* H-covered Si(110), reaction H* + H* → H2(g) (recombinative desorption) at two bonded surface atoms (Si-H and Ge-H), 1.25 nm² cell: transition-state theory on rev-vdW-DF2//r2SCAN+rVV10 (remark: r2SCAN+rVV10 missed its lab check on barriers; a higher saddle may lie on the way; other bonds change too; the surface rearranged as it relaxed) log10 of the rate constant of crossing the barrier in s⁻¹ (400 °C) -2.4, log10 of the rate constant of crossing the barrier in s⁻¹ (600 °C) 1.3, log10 of the rate constant of crossing the barrier in s⁻¹ (800 °C) 3.6, log10 of the rate constant of crossing the barrier in s⁻¹ (1000 °C) 5.2
* Si(100)(2×1)-H, one H atop each dimer atom, etch step (*Si)2SiCl2 → the surface without it + SiCl2(g) (SiCl2 leaving; once the site has reacted with 1 HCl), 1.18 nm² supercell: transition-state theory on HSE06-D3(BJ)//r2SCAN+rVV10 with a ωB97M-V cluster correction (remark: r2SCAN+rVV10 missed its lab check on barriers; a spin crossing wasn't calculated; its electronic state is in doubt; the products lie above the transition state; the saddle may be that of another motion) log10 of the rate constant of crossing the barrier in s⁻¹ (25 °C) -36.5, log10 of the rate constant of crossing the barrier in s⁻¹ (250 °C) -14.5, log10 of the rate constant of crossing the barrier in s⁻¹ (600 °C) -2.7
* Si(001)-(2×1), otherwise clean, 1 subsurface P atom under the site, reaction H* + H* → H2(g) (recombinative desorption) at the two atoms of one dimer (Si-H and Si-H), 2.36 nm² supercell: transition-state theory on HSE06-D3(BJ)//r2SCAN+rVV10 (remark: r2SCAN+rVV10 missed its lab check on barriers; its electronic state is in doubt) log10 of the rate constant of crossing the barrier in s⁻¹ (400 °C) -5.5, log10 of the rate constant of crossing the barrier in s⁻¹ (600 °C) -1.1, log10 of the rate constant of crossing the barrier in s⁻¹ (800 °C) 1.6, log10 of the rate constant of crossing the barrier in s⁻¹ (1000 °C) 3.5
* hydroxylated monoclinic HfO2(-111) with 2.3 terminal and 2.3 bridging OH/nm², reaction O-H* + O-Hf(NMe2)3* → (O)2Hf(NMe2)2* + HNMe2 (later ligand exchange; following O-H* + Hf(NMe2)4 → O-Hf(NMe2)3* + HNMe2; the grafted Hf is bonded to two O of the surface), 1.31 nm² supercell: transition-state theory on HSE06-D3(BJ)//r2SCAN+rVV10 (remark: r2SCAN+rVV10 missed its lab check on barriers; the products lie above the transition state) log10 of the rate constant of crossing the barrier in s⁻¹ (100 °C) -4.5, log10 of the rate constant of crossing the barrier in s⁻¹ (200 °C) -0.7, log10 of the rate constant of crossing the barrier in s⁻¹ (300 °C) 1.7, log10 of the rate constant of crossing the barrier in s⁻¹ (400 °C) 3.5
* clean (10-10) surface of GaN, reaction N2H4(g) → N2H3* + H* (dissociative adsorption; N2H3 goes to the Ga atom and H to the N atom) at two bonded surface atoms (bare Ga and bare N), 1.32 nm² supercell: transition-state theory on RPBE//r2SCAN+rVV10 (remark: r2SCAN+rVV10 missed its lab check on barriers) log10 of the rate constant of crossing the barrier in s⁻¹ (from the adsorbed state, 700 °C) 10.4, log10 of the rate constant of crossing the barrier in s⁻¹ (from the adsorbed state, 900 °C) 10.8, log10 of the rate constant of crossing the barrier in s⁻¹ (from the adsorbed state, 1100 °C) 11.2
* H-terminated Ge(001)-(2×1), reaction Sn (second layer) + Ge (top layer) → Sn (top layer) + Ge (second layer) (direct exchange between the top two layers; the two bonded atoms swap places directly, with no adatom or vacancy to help), 2.56 nm² supercell: transition-state theory on r2SCAN+rVV10 (remark: not checked against measurements) log10 of the rate constant of crossing the barrier in s⁻¹ (300 °C) -9.3, log10 of the rate constant of crossing the barrier in s⁻¹ (400 °C) -5.8, log10 of the rate constant of crossing the barrier in s⁻¹ (500 °C) -3.2
* otherwise clean Ge(001)-2×1 in which the first atom's dimer partner is one P atom, reaction H* + H* → H2(g) (recombinative desorption) at neighbouring atoms of two dimers in one row (Ge-H and Ge-H), 2.56 nm² supercell: transition-state theory on r2SCAN+rVV10 (remark: this method missed its lab check on barriers) log10 of the rate constant of crossing the barrier in s⁻¹ (300 °C) -0.4, log10 of the rate constant of crossing the barrier in s⁻¹ (400 °C) 1.7, log10 of the rate constant of crossing the barrier in s⁻¹ (500 °C) 3.2
* clean (110) surface of Mo, reaction F* + SiMe3* → SiMe3F (ligand's removal by a reducing agent's fragment; following SiMe3F → SiMe3* + F*; the grafted Si is bonded to three Mo of the surface), 1.12 nm² supercell: transition-state theory on rev-vdW-DF2//r2SCAN+rVV10 (remark: not checked against measurements) log10 of the rate constant of crossing the barrier in s⁻¹ (100 °C) -4.8, log10 of the rate constant of crossing the barrier in s⁻¹ (200 °C) -1.1, log10 of the rate constant of crossing the barrier in s⁻¹ (300 °C) 1.2, log10 of the rate constant of crossing the barrier in s⁻¹ (400 °C) 2.9
* tetragonal SrTiO3(001) (clean, SrO-terminated), etch step *OH + *OH → *O + H2O(g) (H2O forming from OH and a neighbouring OH; once the site has reacted with 2 HF), 1.21 nm² supercell: transition-state theory on rev-vdW-DF2//r2SCAN+rVV10 (remark: not checked against measurements; the initial surface may have a lower form; the products lie above the transition state) log10 of the rate constant of crossing the barrier in s⁻¹ (25 °C) -0.6, log10 of the rate constant of crossing the barrier in s⁻¹ (250 °C) 5.8, log10 of the rate constant of crossing the barrier in s⁻¹ (600 °C) 9.3
* clean (110) surface of GaAs, reaction Bi (adatom) + As (top layer) → Bi (top layer) + As (adatom) (an adatom's exchange into the top layer), 1.35 nm² supercell: transition-state theory on HSE06-D3(BJ)//r2SCAN+rVV10 (remark: not checked against measurements; a lower path may exist) log10 of the rate constant of crossing the barrier in s⁻¹ (400 °C) 0.6, log10 of the rate constant of crossing the barrier in s⁻¹ (550 °C) 2.8, log10 of the rate constant of crossing the barrier in s⁻¹ (700 °C) 4.3
* low-cristobalite SiO2(101) with 4.9 single silanol groups per square nanometre, reaction O-Zr(C5H5)(NMe2)2* + H → O-Zr(C5H5)(NMe2)* + HNMe2 (ligand's removal by a hydrogen atom; following O-H* + ZrCp(NMe2)3 → O-Zr(C5H5)(NMe2)2* + HNMe2; the grafted Zr is bonded to one O of the surface), 1.63 nm² supercell: transition-state theory on HSE06-D3(BJ)//r2SCAN+rVV10 (remark: not checked against measurements; the surface has already gained unpaired spins) log10 of the rate constant of crossing the barrier in s⁻¹ (from the adsorbed state, 100 °C) 11.7, log10 of the rate constant of crossing the barrier in s⁻¹ (from the adsorbed state, 200 °C) 12.0
* HfF4(-111), ligand transfer F* + Hhfac → hfac* + HF, which hands hfac to a top Hf atom (originally bonded to 6 F), 1.78 nm² supercell: transition-state theory on r2SCAN+rVV10 (remark: this method missed its lab check on barriers) log10 of the rate constant of crossing the barrier in s⁻¹ (from the adsorbed state, 150 °C) 4.7, log10 of the rate constant of crossing the barrier in s⁻¹ (from the adsorbed state, 250 °C) 6.1, log10 of the rate constant of crossing the barrier in s⁻¹ (from the adsorbed state, 350 °C) 7.1
* α-phase Al2O3(0001) surface after hydroxylation, with an areal density of bridging OH of 15.3 nm⁻², reaction O-AlMe2* + O3 → O-AlMe(CH2-OOOH)* (oxidant's insertion; following O-H* + AlMe3 → O-AlMe2* + CH4; the grafted Al is bonded to one O and one OH of the surface), 1.37 nm² supercell: transition-state theory on HSE06-D3(BJ)//r2SCAN+rVV10 (remark: not checked against measurements; a higher saddle may lie on the way; an electron probably moves on adsorption; its electronic state is in doubt; one determinant describes ozone poorly; the surface has already gained unpaired spins) log10 of the rate constant of crossing the barrier in s⁻¹ (from the adsorbed state, 100 °C) 1.7, log10 of the rate constant of crossing the barrier in s⁻¹ (from the adsorbed state, 200 °C) 4.0, log10 of the rate constant of crossing the barrier in s⁻¹ (from the adsorbed state, 300 °C) 5.4, log10 of the rate constant of crossing the barrier in s⁻¹ (from the adsorbed state, 400 °C) 6.5
* 2×1-reconstructed Ge(001), otherwise H-terminated, reaction Cl* + H* → HCl(g) (recombinative desorption) with one atom from each of two neighbouring top atoms that aren't dimerised (GeH-Cl and GeH-H), 2.56 nm² supercell: transition-state theory on r2SCAN+rVV10 (remark: this method missed its lab check on barriers; a lower path may exist) log10 of the rate constant of crossing the barrier in s⁻¹ (300 °C) -3.1, log10 of the rate constant of crossing the barrier in s⁻¹ (400 °C) -0.7, log10 of the rate constant of crossing the barrier in s⁻¹ (500 °C) 1.1
* Cu(111) with 4.6 F per nm² on its terrace, etch step *CuF + *F → CuF2(g) (the Cu is an adatom, and takes F from the terrace), 0.88 nm² cell: transition-state theory on rev-vdW-DF2//r2SCAN+rVV10 (remark: not checked against measurements; the products lie above the transition state) log10 of the rate constant of crossing the barrier in s⁻¹ (from the start of the path, 25 °C) 10.2, log10 of the rate constant of crossing the barrier in s⁻¹ (from the start of the path, 250 °C) 11.5, log10 of the rate constant of crossing the barrier in s⁻¹ (from the start of the path, 600 °C) 12.1
* amorphous InGaZnO4 with 6.9 OH per nm², reaction O-SnMe3* + H2O → O-SnMe2(OH)* + CH4 (co-reactant's ligand exchange; following O-H* + SnMe4 → O-SnMe3* + CH4; the grafted Sn is bonded to one O of the surface), 1.16 nm² cell: transition-state theory on r2SCAN+rVV10 (remark: this method missed its lab check on barriers; a lower path may exist; one patch of a glass that a learned potential made) log10 of the rate constant of crossing the barrier in s⁻¹ (from the adsorbed state, 300 °C) -0.9, log10 of the rate constant of crossing the barrier in s⁻¹ (from the adsorbed state, 400 °C) 1.1
* β-Si3N4(0001) terminated with 6.0 NH2 and 6.0 NH groups per nm², reaction N-H* + SiH2I2 → N-SiH2I* + HI (first ligand exchange), 1.50 nm² supercell: transition-state theory on ωB97M-V//r2SCAN+rVV10 with a CCSD(T) cluster correction (remark: r2SCAN+rVV10 missed its lab check on barriers; the products lie above the transition state) log10 of the rate constant of crossing the barrier in s⁻¹ (from the adsorbed state, 300 °C) 10.2, log10 of the rate constant of crossing the barrier in s⁻¹ (from the adsorbed state, 400 °C) 10.5
* Ti(0001) with 5.1 Cl per nm² on its terrace, etch step *TiCl3 + *Cl → TiCl4(g) (the Ti is an adatom, and takes Cl from the terrace), 1.19 nm² cell: transition-state theory on r2SCAN+rVV10 (remark: not checked against measurements; r2SCAN+rVV10's magnetism here may be an artefact; the products lie above the transition state) log10 of the rate constant of crossing the barrier in s⁻¹ (25 °C) 5.8, log10 of the rate constant of crossing the barrier in s⁻¹ (250 °C) 8.9, log10 of the rate constant of crossing the barrier in s⁻¹ (600 °C) 10.6
* clean Si(001)-2×1, reaction In (second layer) + Si (top layer) → In (top layer) + Si (second layer) (direct exchange between the top two layers; the two bonded atoms swap places directly, with no adatom or vacancy to help), 2.36 nm² cell: transition-state theory on r2SCAN+rVV10 (remark: not checked against measurements; the surface rearranged as it relaxed) log10 of the rate constant of crossing the barrier in s⁻¹ (400 °C) 5.5, log10 of the rate constant of crossing the barrier in s⁻¹ (600 °C) 7.3, log10 of the rate constant of crossing the barrier in s⁻¹ (800 °C) 8.5, log10 of the rate constant of crossing the barrier in s⁻¹ (1000 °C) 9.2
* H-covered 2×1 Si0.25Ge0.75(001) surface, reaction H* + H* → H2(g) (recombinative desorption) at the two atoms of one dimer (Si-H and Si-H), 2.51 nm² supercell: transition-state theory on HSE06-D3(BJ)//r2SCAN+rVV10 (remark: r2SCAN+rVV10 missed its lab check on barriers; one random arrangement of the alloy) log10 of the rate constant of crossing the barrier in s⁻¹ (300 °C) -8.9, log10 of the rate constant of crossing the barrier in s⁻¹ (400 °C) -5.6, log10 of the rate constant of crossing the barrier in s⁻¹ (500 °C) -3.1
* clean (10-10) surface of AlN, reaction Si (adatom) + Al (top layer) → Si (top layer) + Al (adatom) (an adatom's exchange into the top layer), 1.23 nm² supercell: transition-state theory on RPBE//r2SCAN+rVV10 (remark: not checked against measurements) log10 of the rate constant of crossing the barrier in s⁻¹ (1100 °C) 6.8, log10 of the rate constant of crossing the barrier in s⁻¹ (1350 °C) 7.7, log10 of the rate constant of crossing the barrier in s⁻¹ (1600 °C) 8.4
* otherwise clean Si(001)-2×1, with one As atom as the first atom's partner in its dimer, reaction Cl* + H* → HCl(g) (recombinative desorption) at neighbouring atoms of two dimers in one row (Si-Cl and Si-H), 2.36 nm² cell: transition-state theory on r2SCAN+rVV10 (remark: this method missed its lab check on barriers; the saddle may be that of another motion) log10 of the rate constant of crossing the barrier in s⁻¹ (400 °C) -7.9, log10 of the rate constant of crossing the barrier in s⁻¹ (600 °C) -2.7, log10 of the rate constant of crossing the barrier in s⁻¹ (800 °C) 0.6, log10 of the rate constant of crossing the barrier in s⁻¹ (1000 °C) 2.9
* F-covered Rh(111) (1.0 F atoms per nm² on the terrace), etch step *RhF2 + *F → RhF3(g) (the Rh is an adatom, and takes F from the terrace), 0.99 nm² supercell: transition-state theory on r2SCAN+rVV10 (remark: not checked against measurements; a higher saddle may lie on the way; r2SCAN+rVV10's magnetism here may be an artefact; the products lie above the transition state) log10 of the rate constant of crossing the barrier in s⁻¹ (25 °C) 5.7, log10 of the rate constant of crossing the barrier in s⁻¹ (250 °C) 8.9, log10 of the rate constant of crossing the barrier in s⁻¹ (600 °C) 10.6
* clean w-ZnO(10-10), ligand transfer O* + Hacnac → O-H* + acnac* (acnac = 4-iminopent-2-en-2-olate), which hands acnac to a top Zn atom (originally bonded to 3 O), 1.34 nm² supercell: transition-state theory on r2SCAN+rVV10 (remark: not checked against measurements) log10 of the rate constant of crossing the barrier in s⁻¹ (from the adsorbed state, 150 °C) 11.8, log10 of the rate constant of crossing the barrier in s⁻¹ (from the adsorbed state, 250 °C) 12.0, log10 of the rate constant of crossing the barrier in s⁻¹ (from the adsorbed state, 350 °C) 12.1